Calculated properties

DFT (r2SCAN) gives ScCo2Ag (space group P4/mmm) (remark: without LO-TO splitting) a highest Γ-point phonon frequency of 273 cm-1.
DFT (PBEsol) predicts that SnSi2 (space group C2/m) (remark: without LO-TO splitting) has a highest Γ-point phonon frequency of 492 cm-1.
r2SCAN+D3(BJ) predicts that Rb2CaMgSb2 (space group P-4m2) (remark: without LO-TO splitting) has a highest Γ-point phonon frequency of 225 cm-1.
HISS gives ordered Cd0.5Hg0.5S (space group R3m) (at p = 6 GPa) (remark: without LO-TO splitting) a highest Γ-point phonon frequency of 341 cm-1.